crystal	space group	system	theory	result
Mg3ZnSe3Te	Pm	-	HISS	computed band gap 3.26 eV
Zn6SSeTe4	Cm, No. 8	-	MACE-MPA-0 (machine-learned potential)	bulk modulus K 22 GPa
VTiHf2O8	Pmm2, No. 25	+1.6% strain along the [010] axis, no transverse cell relaxation	PET-OMat-S (machine-learned potential)	elastic strain energy 3.109 meV atom⁻¹; uniaxial stress (tension positive) 4.738 GPa
C3H3BrO2	Cmc2_1, No. 36	pressurized to 1 GPa	r2SCAN+D3(BJ)	harmonic average of the effective mass of holes over crystal directions 4.036 m0; median photon energy of the optical transitions 8.725 eV
Sc4Si5Ge3	Cm, No. 8	-	r2SCAN meta-GGA	mean Sc-site bond distance (CN = 10) 2.852 Å
Zn2CdO3	I-4m2, No. 119	-	r2SCAN meta-GGA	average volume per atom 13.3 Å³/atom
Ru2Ir9Co	P4/mmm	-1% biaxial strain in the (100) plane	PBEsol+DMFT	maximum long-time d-shell magnetic moment in the paramagnetic phase 0.341 μ_B; largest equal-time local magnetic moment of any d shell 1.557 μ_B; quasiparticle mass enhancement factor m*/m_b 1.131
VKN2	Fd-3m, No. 227	-	GGA-PBEsol	computed minimum direct band gap 0.548 eV
In5Au6	C2/m, No. 12	-3% uniaxial strain parallel to [100]	BLYP	computed band gap 0.00 eV
CdNiF6	R-3, No. 148	-1% uniaxial strain parallel to [0001]	rMS-RPBEl	computed band gap 2.13 eV
Al3Ni4	I4/mmm	-	GGA-PBEsol	E_form -0.42 eV/atom
Al4GaInSc6N12	Cm, No. 8	-	GW (G0W0 from r2SCAN)	computed minimum direct band gap 3.581 eV